compound  space group  case  theory  work function φ [eV]
tetragonal Ba5Mg  #123  (110) surface, 6.1 Å slab  HISS  2.35
Sc4AuGa3  P4/mmm  (110) surface, 7.1 Å film  GGA-PBEsol  3.98